Calculated properties

Within r2SCAN meta-GGA, Pb3Sn3Se2Te4 [C2/m] is found to have a lattice constant a of 19.61 Å, a lattice constant b of 4.470 Å, a lattice constant c of 9.008 Å and a β of the conventional cell of 103.9 °.

Within r2SCAN meta-GGA, LaIr2Al3 intermetallic [P6/mmm, hexagonal] is found to have a lattice constant a of 5.528 Å and a lattice constant c of 4.095 Å.

Cr3Ru intermetallic [P4/mmm, tetragonal] was studied in r2SCAN meta-GGA (remark: doubtful), where its lattice constant a equals 2.926 Å, its lattice constant c equals 6.034 Å, its density equals 8.261 g/cm³, its mean distance to the nearest neighbour equals 2.542 Å and its shortest distance between two atoms equals 2.522 Å.

Within r2SCAN meta-GGA, SrIrRh2Ga4 intermetallic [R-3m, rhombohedral] is found to have a lattice constant a of 4.208 Å and a lattice constant c of 27.95 Å.

A palladium-on-gold substitution in Zr2AuAl2 intermetallic [P4/mbm, tetragonal] (1 out of 8) was studied in r2SCAN meta-GGA, where its lattice constant a equals 6.584 Å, its lattice constant c equals 4.324 Å, its mean distance from the doped site to its 4 nearest neighbours equals 2.496 Å and its change in volume per atom equals -0.235 %.

Within HSE06 hybrid DFT, Na3Ba3As2Bi [P-62m, hexagonal] is found to have a lattice constant a of 8.275 Å, a lattice constant c of 4.892 Å, a density of 4.807 g/cm³, a mean distance to the nearest neighbour of 3.264 Å and a shortest distance between two atoms of 3.154 Å.

Si substituting for Al (next to 4 Sb) in In2AlAsSb2 [P3m1] (25% Si) was studied in DFT (PBEsol), where its lattice constant a equals 4.442 Å, its lattice constant c equals 21.43 Å, its mean distance from the doped site to its 4 nearest neighbours equals 2.628 Å and its change in volume per atom equals -0.051 %.

A bismuth-on-lead substitution (site 2 of 3) in magnesium lead tin sulfide (MgPb3SnS5) [Cm, monoclinic] (1 out of 9) was studied in r2SCAN meta-GGA, where its lattice constant a equals 14.12 Å, its lattice constant b equals 3.968 Å, its lattice constant c equals 10.38 Å, its mean distance from the doped site to its 6 nearest neighbours equals 2.885 Å and its change in volume per atom equals 0.043 %.

Within r2SCAN meta-GGA, RhAu4 intermetallic [I4/m, tetragonal] is found to have a lattice constant a of 6.403 Å, a lattice constant c of 4.082 Å, a density of 17.68 g/cm³, a mean distance to the nearest neighbour of 2.850 Å and a shortest distance between two atoms of 2.848 Å.

A two-dimensional structure of ordered Zr0.5Ti0.5S2 was studied in r2SCAN meta-GGA, where its lattice constant a equals 3.564 Å, its lattice constant b equals 6.175 Å and its height between the outermost atoms equals 2.878 Å.

A tin-on-silicon substitution in Y4SiPTe2 [P2/m, monoclinic] (1 out of 4) was studied in r2SCAN meta-GGA, where its lattice constant a equals 7.284 Å, its lattice constant b equals 4.203 Å, its lattice constant c equals 7.482 Å, its mean distance from the doped site to its 6 nearest neighbours equals 2.975 Å and its change in volume per atom equals 1.306 %.

A zinc-on-zirconium substitution in pyrochlore-type La2Zr2O7 (1 out of 8) was studied in r2SCAN meta-GGA, where its lattice constant a equals 10.78 Å, its mean distance from the doped site to its 6 nearest neighbours equals 2.069 Å and its change in volume per atom equals -0.905 %.

A scandium-on-niobium substitution in A15 Nb3Au (1 out of 24) was studied in r2SCAN meta-GGA, where its lattice constant a equals 5.226 Å, its mean distance from the doped site to its 14 nearest neighbours equals 3.060 Å and its change in volume per atom equals 0.533 %.

Within r2SCAN meta-GGA, a titanium-on-scandium substitution in scandium bismuth selenide (Sc2BiSe) [R-3m, rhombohedral] (1 out of 14) is found to have a lattice constant a of 4.011 Å, a lattice constant c of 20.07 Å, a mean distance from the doped site to its 6 nearest neighbours of 2.825 Å and a change in volume per atom of -0.992 %.

A vanadium-on-zirconium substitution in hafnium zirconium oxide (HfZrO) [P2_1/c, monoclinic] (1 out of 8) was studied in r2SCAN meta-GGA, where its lattice constant a equals 5.513 Å, its lattice constant b equals 5.130 Å, its lattice constant c equals 6.464 Å, its mean distance from the doped site to its 3 nearest neighbours equals 2.199 Å and its change in volume per atom equals -2.131 %.

RhCu5Al6 [Cmmm] was studied in r2SCAN meta-GGA, where its lattice constant a equals 4.192 Å, its lattice constant b equals 12.59 Å, its lattice constant c equals 5.891 Å, its density equals 6.224 g/cm³, its mean distance to the nearest neighbour equals 2.541 Å and its shortest distance between two atoms equals 2.531 Å.

Zr2IrCo [P4/mmm] was studied in r2SCAN meta-GGA (remark: not the ground state), where its lattice constant a equals 4.586 Å and its lattice constant c equals 3.297 Å.

Within r2SCAN meta-GGA, LaAgGeTe3 [P21/m] is found to have a lattice constant a of 8.844 Å, a lattice constant b of 4.330 Å and a lattice constant c of 9.685 Å.

A magnesium-on-aluminum substitution (next to 2 As and 2 P) in Al2GaP2As [Imm2, orthorhombic] (1 out of 10) was studied in r2SCAN meta-GGA, where its lattice constant a equals 3.939 Å, its lattice constant b equals 3.890 Å, its lattice constant c equals 16.76 Å, its mean distance from the doped site to its 4 nearest neighbours equals 2.525 Å and its change in volume per atom equals 1.042 %.

Ge substituting for As (site 3 of 3) in Al6As5Sb [P-4m2] (1 in 20) was studied in r2SCAN meta-GGA, where its lattice constant a equals 4.067 Å, its lattice constant c equals 17.38 Å, its mean distance from the doped site to its 4 nearest neighbours equals 2.456 Å and its change in volume per atom equals 0.224 %.

ZrNbMn4 intermetallic [P-3m1, trigonal] was studied in r2SCAN meta-GGA, where its lattice constant a equals 5.164 Å, its lattice constant c equals 8.451 Å, its density equals 6.872 g/cm³, its mean distance to the nearest neighbour equals 2.706 Å and its shortest distance between two atoms equals 2.550 Å.

Within r2SCAN meta-GGA, hcp Rb [P6_3/mmc, hexagonal] is found to have a lattice constant a of 5.085 Å and a lattice constant c of 8.504 Å.

Within r2SCAN meta-GGA, delafossite ScCuO2 [R-3m, rhombohedral] is found to have a lattice constant a of 3.223 Å and a lattice constant c of 17.10 Å. Measurements on ScCuO2 (R-3m) find a = 3.22, c = 17.099 Å (delafossite).

Within r2SCAN meta-GGA, a tin-on-antimony substitution (8-fold site) in sodium indium antimonide (NaInSb) [P1, triclinic] (1 out of 12) is found to have a lattice constant a of 4.520 Å, a lattice constant b of 5.952 Å, a lattice constant c of 7.585 Å, a mean distance from the doped site to its 8 nearest neighbours of 3.123 Å and a change in volume per atom of -0.468 %.

InSiTe3 [P-31m, trigonal] was studied in r2SCAN+rVV10, where its lattice constant a equals 7.085 Å and its lattice constant c equals 7.217 Å.

A lutetium-on-yttrium substitution (next to 6 N and 2 O) in YTaN2O [Pmc2_1, orthorhombic] (1 out of 8) was studied in r2SCAN meta-GGA, where its lattice constant a equals 7.848 Å, its lattice constant b equals 5.490 Å, its lattice constant c equals 5.693 Å, its mean distance from the doped site to its 8 nearest neighbours equals 2.496 Å and its change in volume per atom equals -0.427 %.

calcium lanthanum thorium nitride (CaLa2ThN4) [I4/mmm, tetragonal] was studied in r2SCAN meta-GGA, where its lattice constant a equals 5.154 Å and its lattice constant c equals 10.71 Å.

A sulfur-on-oxygen substitution in yttrium indium oxide (Y3InO) [P6_3/mmc, hexagonal] (1 out of 6) was studied in r2SCAN meta-GGA, where its lattice constant a equals 6.854 Å, its lattice constant c equals 5.665 Å, its mean distance from the doped site to its 6 nearest neighbours equals 2.593 Å and its change in volume per atom equals 3.295 %.

Within DFT (PBEsol), a hafnium-on-niobium substitution in Nb2Mn3Al intermetallic [P6_3/mmc, hexagonal] (1 out of 12) is found to have a lattice constant a of 4.824 Å, a lattice constant c of 7.984 Å, a mean distance from the doped site to its 16 nearest neighbours of 2.884 Å and a change in volume per atom of 0.467 %.

Sc6Cu5Zn intermetallic [Cmmm, orthorhombic] was studied in r2SCAN meta-GGA, where its lattice constant a equals 4.589 Å, its lattice constant b equals 13.78 Å and its lattice constant c equals 6.529 Å.

A chromium-on-niobium substitution (site 1 of 3) in niobium molybdenum aluminum carbide (Nb3MoAl2C2) [P3m1, trigonal] (1 out of 12) was studied in r2SCAN meta-GGA, where its lattice constant a equals 3.080 Å, its lattice constant c equals 13.65 Å, its mean distance from the doped site to its 3 nearest neighbours equals 2.027 Å and its change in volume per atom equals -1.456 %.

A germanium-on-oxygen substitution in yttrium vanadium oxide (YVO4) [I4_1/amd, tetragonal] (1 out of 24) was studied in HSE06 hybrid DFT, where its lattice constant a equals 7.126 Å, its lattice constant c equals 6.500 Å, its mean distance from the doped site to its nearest neighbour equals 1.937 Å and its change in volume per atom equals 3.781 %.